DFT results

CuMg4V2O10 (P1, No. 1) | HSE06 | ΔH_f -2.40 eV atom⁻¹
Rh2WO6 (P42/mnm) | HSE06 | ΔH_f -1.44 eV atom⁻¹
Mg3BeFe8O16 (P63mc, No. 186) | r2SCAN | ΔH_f -2.03 eV atom⁻¹
ScRhTe3 (P-31c, No. 163), treated as non-magnetic | r2SCAN+rVV10 | ΔH_f -0.86 eV atom⁻¹
Nb2PdSn2 (Pbcm, No. 57) | PBEsol | ΔH_f -0.30 eV atom⁻¹
NaCoC (Cmce, No. 64) | r2SCAN | ΔH_f 0.32 eV atom⁻¹
SrMg2Ge (Pnma, No. 62) | r2SCAN | ΔH_f -0.27 eV atom⁻¹
La3Hf4N3 (R-3m, No. 166) | r2SCAN | ΔH_f -1.05 eV atom⁻¹
nickel chromite (Imma, No. 74) | r2SCAN+U | ΔH_f -2.03 eV atom⁻¹; vs observed: NiCr2O4 (phase not stated): formation enthalpy = -1374.1 kJ/mol (298 K)
Ca5Ni9 (R3m, No. 160) | r2SCAN | ΔH_f -0.09 eV atom⁻¹
PtSc2S4 (C2/c) | r2SCAN+rVV10 | ΔH_f -1.62 eV atom⁻¹
InTiWN2 (Cmcm, No. 63) | r2SCAN | ΔH_f -0.91 eV atom⁻¹
ZnZrN (P3, No. 143) | r2SCAN | ΔH_f -1.21 eV atom⁻¹
La3YO6 (P-3m1, No. 164), treated as non-magnetic | r2SCAN | ΔH_f -3.71 eV atom⁻¹
Ga3S7 (Cm, No. 8) | r2SCAN+rVV10 | ΔH_f -0.58 eV atom⁻¹
ThNi2Pt3 (P6/mmm) | r2SCAN | ΔH_f -0.74 eV atom⁻¹
Y2PtSe5 (P-3m1, No. 164) | r2SCAN+rVV10 | ΔH_f -1.39 eV atom⁻¹
CoC4 (P-3m1) | r2SCAN+rVV10 | ΔH_f 0.02 eV atom⁻¹
ZnAl6SiP8 (Imm2) | LAK | ΔH_f -0.66 eV atom⁻¹
MgAl2Se4 (I-42m, No. 121) | r2SCAN+rVV10 | ΔH_f -1.13 eV atom⁻¹
Co3RhSi2 (R-3m, No. 166) | r2SCAN | ΔH_f -0.44 eV atom⁻¹
Ba5C2F2 (C2/m) | r2SCAN | ΔH_f -1.01 eV atom⁻¹
TlRuO4 (P2/c, No. 13) | HSE06 | ΔH_f -0.74 eV atom⁻¹
yttrium borate (Pnma, No. 62) | r2SCAN | ΔH_f -2.94 eV atom⁻¹